crystal  symmetry  case  method  remark  result  experimental value
MgHg2Te3  No. 119  -  PBE+D3  doubtful: the gap is so narrow that the bands may be inverted  electron band mass 0.03 m₀  -
Hf2TiN3  P-3m1  -  DFT (r2SCAN)  -  formation energy -1.9 eV per atom  -
SrCu2P2  No. 139  fixed SrCu2As2 cell  DFT (PBEsol)  -  electronic density of states near the Fermi level (within about 0.2 eV) 0.411 states/eV per atom  -
epsilon-titanium hydride  No. 139  -  DFT (r2SCAN)  -  electronic density of states near the Fermi level (within about 0.2 eV) 0.320 states/eV per atom  -
TaTi2C3  P-3m1  on the lattice of ZrTi2C3  DFT (r2SCAN)  -  electronic density of states near the Fermi level (within about 0.2 eV) 0.256 states/eV per atom; directionally averaged bare plasma frequency 5.115 eV; ħω_p,ab 5.049 eV; c-axis Drude plasma frequency 5.245 eV; direction-averaged ρλ 12.89 10⁻¹⁶ Ω m²; ρ0λ within the basal plane 13.31 10⁻¹⁶ Ω m²  -
C  Fd-3m  +1.6% biaxial strain in the (001) plane  SCC-DFTB (tight binding)  -  directional harmonic mean hole mass ⟨1/mh*⟩⁻¹ 0.427 m₀; E_strain 11.21 meV/atom; mean biaxial stress (tension positive) 19.38 GPa  C (diamond, Fd-3m): hole mass 1.1 m_e (single crystal, 1e+16 carriers per cm³, 300 K, type IIb, p-type, optical)
Nb2CN  No. 187  fixed Zr2CN cell  DFT (PBEsol)  -  calculated bandgap 0.0 eV  -
antifluorite Li2Se  Fm-3m  -1% biaxial strain in the (111) plane  DFT (PBEsol)  -  E_strain 1.102 meV/atom; mean biaxial stress (tension positive) -0.861 GPa  -